r2SCAN predicts that tetragonal O6 Ru1 Sr2 Ti1 (P4/mmm) (under 4 GPa) has a density of electronic states g(E) within roughly 0.2 eV on either side of the Fermi level of 0.125 states/eV per atom.
LDA predicts that ZrHfN2 (Pmmn) has a density of electronic states g(E) within roughly 0.2 eV on either side of the Fermi level of 0.270 states/eV per atom.
PBE predicts that orthorhombic O4 Ru1 W1 (Cmmm) (under biaxial strain of +2.4% in the (001) plane, other dimensions fixed) has a density of electronic states g(E) within roughly 0.2 eV on either side of the Fermi level of 0.470 states/eV per atom, an E_strain of 21.51 meV/atom and an average in-plane stress (σxx + σyy)/2 (tensile > 0) of 12.78 GPa.
PBE predicts that GaInAs2 (C2/m) has a density of electronic states g(E) within roughly 0.2 eV on either side of the Fermi level of 0.609 states/eV per atom and a mean Fermi velocity ⟨vF⟩ of 6.972 10⁵ m/s.
revPBE gives cubic Al1 Fe1 Ni1 Ru1 (F-43m) a density of electronic states g(E) within roughly 0.2 eV on either side of the Fermi level of 0.754 states/eV per atom, a mean Fermi velocity ⟨vF⟩ of 2.493 10⁵ m/s, a DOS spin polarization near EF of -62.63 % and a largest on-site spin moment of 2.963 Bohr magnetons.
TPSS predicts that Sr2Ga3Al5 (P2) has a density of electronic states g(E) within roughly 0.2 eV on either side of the Fermi level of 0.237 states/eV per atom.
PBEsol predicts that tetragonal Al2 Ni1 (I4/mmm) (-1% equibiaxial strain in (001)) has a density of electronic states g(E) within roughly 0.2 eV on either side of the Fermi level of 0.268 states/eV per atom, a mean Fermi velocity ⟨vF⟩ of 7.839 10⁵ m/s, an E_strain of 0.789 meV/atom and an average in-plane stress (σxx + σyy)/2 (tensile > 0) of -0.778 GPa.
PW91 gives a free-standing 2D crystal of Cu1 O1 (remark: doubtful: a missing or small moment may come from starting with too little spin, or none) a density of electronic states g(E) within roughly 0.2 eV on either side of the Fermi level of 0.441 states/eV per atom.
PBEsol predicts that TiRuO4 (Cmmm) (+3.6% shear strain between [001] and [010]) has a density of electronic states g(E) within roughly 0.2 eV on either side of the Fermi level of 0.686 states/eV per atom, an E_strain of 4.344 meV/atom and a shear stress of 3.696 GPa.
PBEsol gives tetragonal Nb1 O6 Sr2 Ti1 (P4/mmm) a density of electronic states g(E) within roughly 0.2 eV on either side of the Fermi level of 0.199 states/eV per atom.
AM05 predicts that tetragonal Bi1 In1 Pd4 Y4 (P4/m) has a density of electronic states g(E) within roughly 0.2 eV on either side of the Fermi level of 0.645 states/eV per atom.
PBEsol predicts that HfCoIr2Si4 (Pm) (-1.5% biaxial strain in the (001) plane) has a density of electronic states g(E) within roughly 0.2 eV on either side of the Fermi level of 0.372 states/eV per atom, an E_strain of 6.869 meV/atom and an average in-plane stress (σxx + σyy)/2 (tensile > 0) of -5.252 GPa.
WC predicts that trigonal Ga2 La3 Pb3 Tl1 (P3) has a density of electronic states g(E) within roughly 0.2 eV on either side of the Fermi level of 0.668 states/eV per atom.
PBE gives cubic Ag2 Cd1 Pb1 (Fm-3m) a density of electronic states g(E) within roughly 0.2 eV on either side of the Fermi level of 0.320 states/eV per atom, a mean Fermi velocity ⟨vF⟩ of 11.86 10⁵ m/s, a C11 of 56.10 GPa, a C12 of 57.08 GPa and a C44 of 2.57 GPa.
PBEsol predicts that tetragonal ordered EuS0.5Te0.5 (P4/mmm) (remark: doubtful) has a density of electronic states g(E) within roughly 0.2 eV on either side of the Fermi level of 0.487 states/eV per atom and a DOS spin polarization near EF of 86.29 %.
PBEsol predicts that orthorhombic B1 Co1 Pt1 (Fmmm) has a density of electronic states g(E) within roughly 0.2 eV on either side of the Fermi level of 0.973 states/eV per atom, a DOS spin polarization near EF of -52.40 % and a largest on-site spin moment of 1.075 Bohr magnetons.
LDA predicts that orthorhombic Au1 O2 (Fmmm) (initial structure: Fmmm, form 1) has a density of electronic states g(E) within roughly 0.2 eV on either side of the Fermi level of 0.806 states/eV per atom and a mean Fermi velocity ⟨vF⟩ of 2.396 10⁵ m/s.
PBE predicts that L1₁-ordered PtCu (+2% equibiaxial strain in (0001)) has a density of electronic states g(E) within roughly 0.2 eV on either side of the Fermi level of 0.486 states/eV per atom, a mean Fermi velocity ⟨vF⟩ of 6.539 10⁵ m/s and an average in-plane stress (σxx + σyy)/2 (tensile > 0) of 6.098 GPa.
WC predicts that inverse perovskite La3InO has a density of electronic states g(E) within roughly 0.2 eV on either side of the Fermi level of 0.620 states/eV per atom.
PBEsol gives monoclinic ordered Si0.5Sn0.5 (Cm) (-1% equibiaxial strain in (010)) a density of electronic states g(E) within roughly 0.2 eV on either side of the Fermi level of 0.065 states/eV per atom, an E_strain of 2.326 meV/atom and an average in-plane stress (σxx + σyy)/2 (tensile > 0) of -1.272 GPa.
PBE predicts that trigonal Se2 Zr1 (P-3m1) (under 2 GPa) (remark: doubtful) has a density of electronic states g(E) within roughly 0.2 eV on either side of the Fermi level of 0.097 states/eV per atom.
r2SCAN gives rhombohedral Hf1 N5 Nb2 Zr2 (R3m) ([0001] axis strained by +1%, remaining dimensions unchanged) a density of electronic states g(E) within roughly 0.2 eV on either side of the Fermi level of 0.341 states/eV per atom, an E_strain of 1.521 meV/atom and an axial stress under uniaxial loading (tensile positive) of 4.322 GPa.
PBEsol+D3 predicts that Li2Be2CTe (P4mm) (at 20 GPa) has a density of electronic states g(E) within roughly 0.2 eV on either side of the Fermi level of 0.165 states/eV per atom.
PBE predicts that PtCo2Ge6 (Immm) has a density of electronic states g(E) within roughly 0.2 eV on either side of the Fermi level of 0.348 states/eV per atom.